{"formula": "gas-phase reaction Si(CH3)3(OH) → Si(CH3)2(OH) + CH3", "xc": "ωB97M-V//PBE0-D3(BJ)", "remark": "not checked against measurements", "ΔH_r(T = 298 K) [kJ mol⁻¹]": 398.7}
{"formula": "tantalum carbide (TaC)", "sg": "Fm-3m", "case": "substitutional Mo impurity at the Ta site, rich limits set by the pure elements or spontaneous vacancies, ignoring other compounds", "xc": "RPBE on r2SCAN geometries", "remark": "not checked against measurements", "E_sol(Mo), Ta-rich, μ_Mo = E_bulk(Mo) [eV]": 0.61, "E_sol(Mo), C-rich, μ_Mo = E_bulk(Mo) [eV]": 0.20}
{"formula": "shorted metal-ferroelectric-metal structure of Pca2_1 HfO2(001) with W(110) as top and bottom electrodes", "case": "6 cation planes thick, bcc W strained to fit the film, abrupt single-domain model, polarization counted from cubic fluorite", "xc": "PBEsol with a finer k-mesh on r2SCAN+rVV10 geometries", "remark": "the same calculation in r2SCAN+rVV10 missed its lab check; the film is so thin that its interfaces distort its middle; includes any change in the interface's bonding", "change in electron Schottky barrier height on polarization reversal (P away from minus toward the electrode) [eV]": -0.24}
{"formula": "amorphous InGaZnO4 with a low mass density of 5.53 g cm⁻³", "case": "O atom (bonded to 2 In and 2 Zn; 3.04 Å from the defect) at an O vacancy holding two H (charge 0; as two H on metals; the missing O was bonded to 1 In and 2 Ga; nearest metals Ga at 1.6 Å, In at 2.2 Å, Ga at 2.5 Å, Zn at 2.9 Å and Ga at 3.6 Å)", "xc": "r2SCAN meta-GGA", "remark": "not checked against measurements; a learned potential made the glass; with the core hole its sign may differ", "O 1s XPS binding energy shift (initial-state approximation) referenced to the mean of all O sites in the defect-free film [eV]": -0.36, "change in the atom's initial-state O 1s binding energy on introducing the defect [eV]": 0.10}
{"formula": "Σ3 (55-7)//(-1-13) asymmetric [1-10] tilt boundary of a rock-salt TiN bicrystal", "xc": "DFT (PBEsol)", "remark": "not checked against measurements", "grain boundary energy [J/m^2]": 2.586}
{"formula": "surface decomposition of CH3N(CH2)CH3* to CH3N(CH2)CH2* + H* on the Al termination of RuAl(100)", "xc": "RPBE//rev-vdW-DF2", "remark": "not checked against measurements", "reaction energy for separately adsorbed reactants and products [eV]": 0.14}
{"formula": "homogeneous gas-phase silylation step Nb(CH3)3Cl2 + SiH4 → Nb(SiH3)(CH3)2Cl2 + CH4", "xc": "ωB97X-D3(BJ)", "S(TS) − S(separated reactants) at 298 K and 1 bar on the singlet spin surface [J/(mol K)]": -162.2, "ZPE correction to the singlet barrier height measured from the isolated reactants [kJ mol⁻¹]": 12.6}
{"formula": "4-layer MoSe2 slab with the stacking sequence AbA/BcB/CaC/BcB", "case": "sites lettered from the bottom, anions in capitals", "xc": "DFT-LDA", "remark": "not checked against measurements", "mean electrostatic potential at the atomic positions in layer 2 referenced to that in layer 1 (bottom layer counted first) [mV]": -53.7, "mean electrostatic potential at the atomic positions in layer 3 referenced to that in layer 2 (bottom layer counted first) [mV]": -64.9, "mean electrostatic potential at the atomic positions in layer 4 referenced to that in layer 3 (bottom layer counted first) [mV]": 49.6}
{"formula": "a-Ta2O5 (4.7 OH/nm²)", "case": "reaction O-[C4H12NSi]* + MoCl5 → O-MoCl4* + [C4H12NSi]Cl at a full inhibitor layer of bis(dimethylamino)dimethylsilane (bound by SiMe2(NMe2)2 + H* → SiC4H12N* + C2H7N; 3.1 per nm²), less one molecule per cell,, 1.27 nm² cell", "xc": "r2SCAN+rVV10", "remark": "not checked against measurements; one patch of a glass that a learned potential made; other bonds change too; the slab has a lower form", "reaction energy with the products still adsorbed, referenced to the separated reactants [eV]": -0.37, "ΔE_rxn (separated reactants → separated products) [eV]": -0.65}
{"formula": "hexagonal close-packed osmium", "xc": "r2SCAN meta-GGA", "a-axis lattice constant [Å]": 2.738, "c-axis length [Å]": 4.3175, "experiment": "a = 2.734, c = 4.32 Å (hcp)"}
{"formula": "aqueous cleavage of the Si-O bond of Si(OH)3-OAs(OH)2 (a cluster model of arsenic-doped oxide) by acid hydrolysis with H3O⁺", "case": "3 further explicit waters, etchant at 1 mol/L, associative path", "xc": "ωB97M-V/SMD//B3LYP-D4", "remark": "this method missed its lab check; probably too high, as the hydronium must stay beside the bond", "Gibbs free energy of association of the separated reactants into the reactant complex at 25 °C [kJ mol⁻¹]": 26.9, "Gibbs free energy of the first transition state (Si-O bond formation and H transfer) relative to the separated reactants at 25 °C [kJ mol⁻¹]": 72.5, "ΔG of the adduct intermediate with respect to the separate reactants at 25 °C [kJ mol⁻¹]": 72.2, "free-energy change from the separated reactants to the second transition state (Si–O bond scission accompanied by hydrogen transfer) at 25 °C [kJ mol⁻¹]": 78.0, "free energy of the product complex with respect to the isolated reactants at 25 °C [kJ mol⁻¹]": 33.2}
{"formula": "ZrAl", "sg": "Cmcm", "case": "jump of one host Al atom into a neighboring Al vacancy, 2.64 Å jump with fractional vector 0, -0.14, 0.5", "xc": "PBEsol + a wind-force scattering model", "remark": "the same calculation in r2SCAN missed its lab check; not relaxed in its magnetic state; its sign is often wrong in transition metals", "electron-wind coefficient K = Z*_wind ρ for current along the jump (negative for a push along the electron flow) [micro-ohm cm]": -117}
{"formula": "alpha-quartz silica", "case": "substitutional Se impurity at the O site, charge +1, spin 1/2, about C1 symmetry, nucleus: O with 2 Si at 1.62 Å, 3.12 Å from the atom with the most spin", "xc": "PBEsol on HSE06 geometries", "¹⁷O hyperfine coupling (A_xx + A_yy + A_zz)/3 [MHz]": -12.2, "¹⁷O anisotropic hfi parameter (A∥ − a)/2 [MHz]": -5.20, "¹⁷O C_Q [MHz]": -5.01, "spin density integrated over the atom's Voronoi cell [electrons]": 0.038}
{"formula": "neutral Si–O bond hydrolysis in Si(OH)F2–OSiH3 (SiO2 cluster model) in water", "case": "3 further explicit waters, in pure water, associative path", "xc": "r2SCAN-D4/SMD//B3LYP-D4", "remark": "this method missed its lab check", "Gibbs free energy of association of the separated reactants into the reactant complex at 25 °C [kJ mol⁻¹]": 6.7, "free energy of the Si–O bond-forming transition state TS1 relative to the isolated reactants at 25 °C [kJ mol⁻¹]": 23.8, "relative Gibbs energy of intermediate 1 (adduct, 25 °C, separated reactants = 0) [kJ mol⁻¹]": 12.4, "Gibbs free energy of the second intermediate (adduct) relative to the separated reactants at 25 °C [kJ mol⁻¹]": 19.9, "Gibbs free energy of TS3 (H transfer) relative to the separated reactants at 25 °C [kJ mol⁻¹]": 28.4, "relative free energy ΔG of the adduct INT3 at 25 °C with the separated reactants as reference [kJ mol⁻¹]": 32.6}
{"formula": "HfZrO4", "sg": "Pc", "case": "interstitial H next to interstitial O, polar orthorhombic phase, Hf and Zr in alternate (001) planes, charge -1, on the O site with 2 Hf at 2.04 to 2.14 Å and 1 Zr at 2.17 Å, atom: O with 2 Hf at 2.05 to 2.07 Å, 1 Zr at 2.18 Å and 5 O at 2.35 to 2.65 Å, part of the defect", "xc": "HSE06 ΔSCF on r2SCAN geometries", "remark": "such values missed their lab check", "O 1s BE shift referenced to the mean over O sites in the pristine host [eV]": -0.94}
{"formula": "c-[CCCH(O)CHCHCH]* → CCHCHCHCH(C)O* on Ru(10-15)", "xc": "rev-vdW-DF2", "remark": "this method missed its lab check", "E_TS − E_IS, with the adsorbed reactant as initial state [eV]": 0.67}